step in which adsorbed CH2C(O)O and adsorbed O react to give adsorbed CHC(O)O and adsorbed OH on Rh(211) by harmonic transition-state theory on RPBE//rev-vdW-DF2 -> log10(kf/s⁻¹) at 200 °C, per site at unit coverages -3.6, log10(kf/s⁻¹) at 300 °C, per site at unit coverages -0.8, log10(kf/s⁻¹) at 400 °C, per site at unit coverages 1.2, log₁₀(k_−1/s⁻¹), reverse step, per site with θ = 1 for each reacting adsorbate, T = 300 °C -0.6
loss of one H atom from adsorbed CCHCHCCCH2CC to the Ir(211) surface, leaving CCHCHCCCHCC* and H* by harmonic transition-state theory on RPBE//rev-vdW-DF2 -> base-10 logarithm of the forward reaction rate constant in s⁻¹ at 200 °C 0.6, base-10 logarithm of the forward reaction rate constant in s⁻¹ at 300 °C 2.8, base-10 logarithm of the forward reaction rate constant in s⁻¹ at 400 °C 4.4, log₁₀(k_−1/s⁻¹), reverse step, per site with θ = 1 for each reacting adsorbate, T = 300 °C 3.8
HCHO* dissociation to HCO* + H* on Si-terminated IrSi(011) (cell axes ordered b < a < c) by harmonic transition-state theory on rev-vdW-DF2 (remark: this method missed its lab check on barriers) -> base-10 logarithm of the forward reaction rate constant in s⁻¹ at 200 °C 7.1, base-10 logarithm of the forward reaction rate constant in s⁻¹ at 300 °C 8.1, base-10 logarithm of the forward reaction rate constant in s⁻¹ at 400 °C 8.9, log₁₀(k_−1/s⁻¹), reverse step, per site with θ = 1 for each reacting adsorbate, T = 300 °C 8.2, log10 γ at 300 °C, γ = reaction probability per gas-surface collision 0.0
step in which adsorbed CHCHCHC and adsorbed O react to give adsorbed CCHCHC and adsorbed OH on Mo(110) by harmonic transition-state theory on rev-vdW-DF2 (remark: this method missed its lab check on barriers) -> log10(kf/s⁻¹) at 200 °C, per site at unit coverages -0.1, log10(kf/s⁻¹) at 300 °C, per site at unit coverages 2.2, log10(kf/s⁻¹) at 400 °C, per site at unit coverages 3.8, log₁₀(k_−1/s⁻¹), reverse step, per site with θ = 1 for each reacting adsorbate, T = 300 °C 9.1
the reaction CH3CO* → CH3C* + O* on Cu(111) by harmonic transition-state theory on r2SCAN+rVV10//rev-vdW-DF2 (remark: the same calculation in rev-vdW-DF2 missed its lab check on barriers) -> base-10 logarithm of the forward reaction rate constant in s⁻¹ at 200 °C -4.4, base-10 logarithm of the forward reaction rate constant in s⁻¹ at 300 °C -1.6, base-10 logarithm of the forward reaction rate constant in s⁻¹ at 400 °C 0.4, log₁₀(k_−1/s⁻¹), reverse step, per site with θ = 1 for each reacting adsorbate, T = 300 °C 5.0
splitting of adsorbed H2 into 2 adsorbed hydrogen atoms on the ruthenium (0001) surface carrying 3.9 C2H5 species per square nanometer, 1.02 nm² cell by harmonic transition-state theory on RPBE//rev-vdW-DF2 (remark: an adsorbed state may be short-lived) -> base-10 logarithm of the forward reaction rate constant in s⁻¹ at 200 °C 11.4, base-10 logarithm of the forward reaction rate constant in s⁻¹ at 300 °C 11.7, base-10 logarithm of the forward reaction rate constant in s⁻¹ at 400 °C 12.0
reaction Ti(N(CH3)2)2* + H* → Ti(N(CH3)2)* + HN(CH3)2* on Si-terminated C49-TiSi2(021) (axes a < c < b) by harmonic transition-state theory on optB88-vdW//rev-vdW-DF2 (remark: the same calculation in rev-vdW-DF2 missed its lab check on barriers; the saddle is only one stage's, and another may be higher; DFT didn't follow the whole path) -> log10(kf/s⁻¹) at 200 °C, per site at unit coverages -0.9, log10(kf/s⁻¹) at 300 °C, per site at unit coverages 1.8, log10(kf/s⁻¹) at 400 °C, per site at unit coverages 3.7, log₁₀(k_−1/s⁻¹), reverse step, per site with θ = 1 for each reacting adsorbate, T = 300 °C 4.1
the reaction HCHO* → CH2* + O* on Si-terminated Mo5Si3(110) by harmonic transition-state theory on RPBE//rev-vdW-DF2 -> base-10 logarithm of the forward reaction rate constant in s⁻¹ at 200 °C 3.3, base-10 logarithm of the forward reaction rate constant in s⁻¹ at 300 °C 5.1, base-10 logarithm of the forward reaction rate constant in s⁻¹ at 400 °C 6.4, log₁₀(k_−1/s⁻¹), reverse step, per site with θ = 1 for each reacting adsorbate, T = 300 °C -5.7, log10 γ at 300 °C, γ = reaction probability per gas-surface collision -4.2
bond cleavage in adsorbed SiH3N(C(CH3)(NCH(CH3)2))(CH(CH3)2) yielding the adsorbates iPr-amd and SiH3 on silicon-terminated CoSi2(111), iPr-amd: N,N'-diisopropylacetamidinate by harmonic transition-state theory on rev-vdW-DF2 (remark: this method missed its lab check on barriers) -> base-10 logarithm of the forward reaction rate constant in s⁻¹ at 200 °C 4.7, base-10 logarithm of the forward reaction rate constant in s⁻¹ at 300 °C 6.1, base-10 logarithm of the forward reaction rate constant in s⁻¹ at 400 °C 7.1, log₁₀(k_−1/s⁻¹), reverse step, per site with θ = 1 for each reacting adsorbate, T = 300 °C -3.4, log10 γ at 300 °C, γ = reaction probability per gas-surface collision -5.0
reaction Mo(CH3NCH2)(N(CH3)2)3* → Mo(N(CH3)2)3* + CH3NCH2* on Mo/N-terminated β-Mo2N(001) by harmonic transition-state theory on RPBE//rev-vdW-DF2 -> base-10 logarithm of the forward reaction rate constant in s⁻¹ at 200 °C 8.6, base-10 logarithm of the forward reaction rate constant in s⁻¹ at 300 °C 9.3, base-10 logarithm of the forward reaction rate constant in s⁻¹ at 400 °C 9.9, log₁₀(k_−1/s⁻¹), reverse step, per site with θ = 1 for each reacting adsorbate, T = 300 °C -8.4
reaction Al(acac)(CH3)2* → Al(acac)(CH3)* + CH3* on Al-terminated θ-CuAl2(001), acac: acetylacetonate by harmonic transition-state theory on RPBE//rev-vdW-DF2 -> base-10 logarithm of the forward reaction rate constant in s⁻¹ at 200 °C 5.6, base-10 logarithm of the forward reaction rate constant in s⁻¹ at 300 °C 6.8, base-10 logarithm of the forward reaction rate constant in s⁻¹ at 400 °C 7.6, log₁₀(k_−1/s⁻¹), reverse step, per site with θ = 1 for each reacting adsorbate, T = 300 °C 3.1, log10 γ at 300 °C, γ = reaction probability per gas-surface collision -11.8
reaction Co(tmeda)(C2H4)Cl* → Co(tmeda)Cl* + C2H4* on Al/Co-terminated CoAl(110), tmeda: tetramethylethylenediamine by harmonic transition-state theory on rev-vdW-DF2 (remark: this method missed its lab check on barriers; a pose with a barely broken bond is lower) -> base-10 logarithm of the forward reaction rate constant in s⁻¹ at 200 °C 7.3, base-10 logarithm of the forward reaction rate constant in s⁻¹ at 300 °C 8.5, base-10 logarithm of the forward reaction rate constant in s⁻¹ at 400 °C 9.3
reaction of Ni(tmeda)Cl2* with AlH(CH3)2* to form Ni(tmeda)Cl* and AlH(CH3)2Cl* on Al/Ni-terminated NiAl(110), tmeda: tetramethylethylenediamine by harmonic transition-state theory on optB88-vdW//rev-vdW-DF2 (remark: the same calculation in rev-vdW-DF2 missed its lab check on barriers; only an estimate, as no saddle converged; further bonds break past the saddle) -> log10(kf/s⁻¹) at 200 °C, per site at unit coverages 7.8, log10(kf/s⁻¹) at 300 °C, per site at unit coverages 8.4, log10(kf/s⁻¹) at 400 °C, per site at unit coverages 8.9, log₁₀(k_−1/s⁻¹), reverse step, per site with θ = 1 for each reacting adsorbate, T = 300 °C 3.1
the reaction Si3H8* → SiH3SiH2SiH2* + H* on Co/Si-terminated CoSi(100) by harmonic transition-state theory on RPBE//rev-vdW-DF2 (remark: an adsorbate has partly split; it probably has a faster way to split; no saddle was found on the path) -> base-10 logarithm of the forward reaction rate constant in s⁻¹ at 200 °C 11.7, base-10 logarithm of the forward reaction rate constant in s⁻¹ at 300 °C 12.1, base-10 logarithm of the forward reaction rate constant in s⁻¹ at 400 °C 12.4, log₁₀(k_−1/s⁻¹), reverse step, per site with θ = 1 for each reacting adsorbate, T = 300 °C 10.2
the reaction AlH2(CH3)* → AlH2* + CH3* on Al-terminated Al3Ta(110) by harmonic transition-state theory on rev-vdW-DF2 (remark: this method missed its lab check on barriers) -> base-10 logarithm of the forward reaction rate constant in s⁻¹ at 200 °C 4.1, base-10 logarithm of the forward reaction rate constant in s⁻¹ at 300 °C 5.6, base-10 logarithm of the forward reaction rate constant in s⁻¹ at 400 °C 6.8, log₁₀(k_−1/s⁻¹), reverse step, per site with θ = 1 for each reacting adsorbate, T = 300 °C 11.3, log10 γ at 300 °C, γ = reaction probability per gas-surface collision 0.0
elementary step Ni(CH3CH(CH3)NCHCHNC(CH3)CH3)(ads) → Ni(ads) + CH3CH(CH3)NCHCHNC(CH3)CH3(ads) on the mixed Ni/Si-terminated NiSi(111) surface by harmonic transition-state theory on r2SCAN+rVV10//rev-vdW-DF2 (remark: the same calculation in rev-vdW-DF2 missed its lab check on barriers; the saddle has no imaginary mode on a rigid slab; the barrier may be far too high, as the path may not begin at the reactant's lowest pose) -> base-10 logarithm of the forward reaction rate constant in s⁻¹ at 200 °C 2.5, base-10 logarithm of the forward reaction rate constant in s⁻¹ at 300 °C 4.3, base-10 logarithm of the forward reaction rate constant in s⁻¹ at 400 °C 5.6
the reaction CHCN* → CH* + CN* on W(110) by harmonic transition-state theory on RPBE//rev-vdW-DF2 -> base-10 logarithm of the forward reaction rate constant in s⁻¹ at 200 °C 9.8, base-10 logarithm of the forward reaction rate constant in s⁻¹ at 300 °C 10.4, base-10 logarithm of the forward reaction rate constant in s⁻¹ at 400 °C 10.8, log₁₀(k_−1/s⁻¹), reverse step, per site with θ = 1 for each reacting adsorbate, T = 300 °C -1.7
splitting of surface-bound Rh(CH3C(CH2)CH3)Cl2 into RhCl2 and CH3C(CH2)CH3 adsorbates on the aluminum/rhodium-terminated (110) face of RhAl by harmonic transition-state theory on optB88-vdW//rev-vdW-DF2 (remark: the same calculation in rev-vdW-DF2 missed its lab check on barriers; no saddle, as the path falls straight to the products) -> base-10 logarithm of the forward reaction rate constant in s⁻¹ at 200 °C 9.3, base-10 logarithm of the forward reaction rate constant in s⁻¹ at 300 °C 9.9, base-10 logarithm of the forward reaction rate constant in s⁻¹ at 400 °C 10.4, log₁₀(k_−1/s⁻¹), reverse step, per site with θ = 1 for each reacting adsorbate, T = 300 °C 9.1
reaction Ni(Cp)* + H* → Ni* + CpH* on Ni-terminated δ-Ni2Si(100) (axes b < a < c) by harmonic transition-state theory on r2SCAN+rVV10//rev-vdW-DF2 (remark: the same calculation in rev-vdW-DF2 missed its lab check on barriers; the saddle is only one stage's, and another may be higher; DFT didn't follow the whole path) -> log10(kf/s⁻¹) at 200 °C, per site at unit coverages 6.1, log10(kf/s⁻¹) at 300 °C, per site at unit coverages 7.2, log10(kf/s⁻¹) at 400 °C, per site at unit coverages 8.0, log₁₀(k_−1/s⁻¹), reverse step, per site with θ = 1 for each reacting adsorbate, T = 300 °C 9.4
the reaction Sc(CH3C(O)CHC(CH2)O)(acac)* → Sc(acac)* + CH3C(O)CHC(CH2)O* on Al/Sc-terminated Al3Sc(111), acac: acetylacetonate by harmonic transition-state theory on rev-vdW-DF2 (remark: this method missed its lab check on barriers) -> base-10 logarithm of the forward reaction rate constant in s⁻¹ at 200 °C -8.8, base-10 logarithm of the forward reaction rate constant in s⁻¹ at 300 °C -5.0, base-10 logarithm of the forward reaction rate constant in s⁻¹ at 400 °C -2.3, log₁₀(k_−1/s⁻¹), reverse step, per site with θ = 1 for each reacting adsorbate, T = 300 °C 0.9
reaction MoF6* + Si* → MoF5* + SiF* on Si-terminated hexagonal MoSi2(10-11) by harmonic transition-state theory on r2SCAN+rVV10//rev-vdW-DF2 (remark: the same calculation in rev-vdW-DF2 missed its lab check on barriers; the surface itself rearranges; a lower path, on which other bonds change too, may exist; only an estimate, as no saddle converged; further bonds break past the saddle) -> log10(kf/s⁻¹) at 200 °C, per site at unit coverages 1.1, log10(kf/s⁻¹) at 300 °C, per site at unit coverages 3.2, log10(kf/s⁻¹) at 400 °C, per site at unit coverages 4.6, log₁₀(k_−1/s⁻¹), reverse step, per site with θ = 1 for each reacting adsorbate, T = 300 °C -4.2
Ti(NH2)Br4*-to-Ti(HBr)(NH)Br3* step over the N/Ti-terminated TiN(100) facet by harmonic transition-state theory on optB88-vdW//rev-vdW-DF2 (remark: the same calculation in rev-vdW-DF2 missed its lab check on barriers) -> base-10 logarithm of the forward reaction rate constant in s⁻¹ at 200 °C 0.9, base-10 logarithm of the forward reaction rate constant in s⁻¹ at 300 °C 3.2, base-10 logarithm of the forward reaction rate constant in s⁻¹ at 400 °C 4.8, common logarithm of the rate constant of the back reaction in s⁻¹ at 300 °C 11.6
elementary step H2* + F* → HF* + H* on TaSi2(10-12) with Si termination by harmonic transition-state theory on r2SCAN+rVV10//rev-vdW-DF2 (remark: the same calculation in rev-vdW-DF2 missed its lab check on barriers; DFT didn't follow the whole path) -> log10(kf/s⁻¹) at 200 °C, per site at unit coverages -1.8, log10(kf/s⁻¹) at 300 °C, per site at unit coverages 0.0, log10(kf/s⁻¹) at 400 °C, per site at unit coverages 1.3, log₁₀(k_−1/s⁻¹), reverse step, per site with θ = 1 for each reacting adsorbate, T = 300 °C 7.8
scission of Al(CH3)Cl2* into Al(CH3)Cl* and Cl* on γ-TiAl(110) terminated by Al by harmonic transition-state theory on RPBE//rev-vdW-DF2 -> base-10 logarithm of the forward reaction rate constant in s⁻¹ at 200 °C 10.5, base-10 logarithm of the forward reaction rate constant in s⁻¹ at 300 °C 11.0, base-10 logarithm of the forward reaction rate constant in s⁻¹ at 400 °C 11.3, log₁₀(k_−1/s⁻¹), reverse step, per site with θ = 1 for each reacting adsorbate, T = 300 °C 11.8, log10 γ at 300 °C, γ = reaction probability per gas-surface collision 0.0